DFT results

With BEEF-vdW, we obtain for ZrSe2I2 (space group P-1) a m_h* (harmonic average over directions) of 1.392 m0.
With PBEsol, we obtain for TeSO4 (space group Ima2, no. 46) a m_h* (harmonic average over directions) of 2.623 m0.